Calculated properties

La₂Rh₄Zn₅In [Cmmm] was studied in PBEsol (remark: doubtful: the cell and its end members may not have kept one structure), where its ΔH_mix relative to LaRh₂Zn₃ (P6/mmm) and LaRh₂In₃ (P6/mmm) equals 5.147 meV per atom.